With DFT-LDA, we obtain for rock-salt MgO with 1 Li for Mg and 1 F for O in 16 formula units (lowest arrangement found, stress-free, space group I4mm, pseudocubic axes a ≤ b ≤ c) (remark: the same calculation in r2SCAN+rVV10 missed its lab check) a soft-mode frequency along the a axis of 423 1/cm, a soft-mode wavenumber along b of 410 1/cm, a soft-mode frequency along the c axis of 410 1/cm, a relative weight of the soft mode in the phonon part of the permittivity (E ∥ a) of 0.57, a Δε_soft/ε_ion along b of 0.23 and a fraction of the c-axis ionic permittivity due to the soft mode of 0.23.
With DFT (PBEsol), we obtain for anatase-phase TiO2 with phosphorus substituting for 4 of the titanium atoms and 1 titanium vacancy in 16 formula units (most stable of the configurations tested, unstressed, P1 space group, axes in the ideal anatase setting with a ≤ b) (remark: the same calculation in r2SCAN+rVV10 missed its lab check) a soft-mode frequency along the a axis of 89 1/cm, a soft-mode wavenumber along b of 124 1/cm, a soft-mode frequency along the c axis of 388 1/cm, a relative weight of the soft mode in the phonon part of the permittivity (E ∥ a) of 0.13, a Δε_soft/ε_ion along b of 0.06 and a fraction of the c-axis ionic permittivity due to the soft mode of 0.07.
Calculations on anatase-structured TiO2–SiO2 ordered as a (001) superlattice ((5/1) cation-plane superlattice, fully relaxed to zero stress, SG C2, a ≤ b in the undistorted anatase setting) with DFT-LDA (remark: the same calculation in r2SCAN+rVV10 missed its lab check; functionals give different space groups) yield a soft-mode frequency along the a axis of 263 1/cm, a soft-mode wavenumber along b of 263 1/cm, a soft-mode frequency along the c axis of 407 1/cm, a relative weight of the soft mode in the phonon part of the permittivity (E ∥ a) of 0.16, a Δε_soft/ε_ion along b of 0.16 and a fraction of the c-axis ionic permittivity due to the soft mode of 0.88.
With DFT-LDA, we obtain for anatase-phase TiO2 in which 1 Sc and 1 P replace Ti atoms in a cell of 16 formula units (most stable of the configurations tested, unstressed, P1 space group, axes in the ideal anatase setting with a ≤ b) (remark: the same calculation in r2SCAN+rVV10 missed its lab check; the cell is polar, so this may be a frozen ferroelectric's response) a soft-mode frequency along the a axis of 67 1/cm, a soft-mode wavenumber along b of 249 1/cm, a soft-mode frequency along the c axis of 326 1/cm, a relative weight of the soft mode in the phonon part of the permittivity (E ∥ a) of 0.16, a Δε_soft/ε_ion along b of 0.12 and a fraction of the c-axis ionic permittivity due to the soft mode of 0.33.
Calculations on a rutile cell of 12 TiO2 formula units in which 4 Zn and 8 Sb occupy Ti sites (lowest-energy configuration found, zero stress, space group P42/mnm, axes of the ideal rutile cell with a ≤ b) with r²SCAN+rVV10 (remark: this method missed its lab check; undoped rutile TiO2 comes out much too soft) yield a soft-mode frequency along the a axis of 174 1/cm, a soft-mode wavenumber along b of 174 1/cm, a soft-mode frequency along the c axis of 458 1/cm, a relative weight of the soft mode in the phonon part of the permittivity (E ∥ a) of 0.23, a Δε_soft/ε_ion along b of 0.23 and a fraction of the c-axis ionic permittivity due to the soft mode of 0.85.
With DFT (PBEsol), we obtain for perovskite BaTiO3 with 4 Ba replaced by La and 4 Ti by Ga in a supercell of 8 formula units (Cc structure, single quasi-random supercell, no applied stress, pseudo-cubic axes a, b, c from shortest to longest) (remark: the same calculation in r2SCAN+rVV10 missed its lab check; the cell is polar, so this may be a frozen ferroelectric's response) a soft-mode frequency along the a axis of 118 1/cm, a soft-mode wavenumber along b of 118 1/cm, a soft-mode frequency along the c axis of 89 1/cm, a relative weight of the soft mode in the phonon part of the permittivity (E ∥ a) of 0.22, a Δε_soft/ε_ion along b of 0.22 and a fraction of the c-axis ionic permittivity due to the soft mode of 0.16.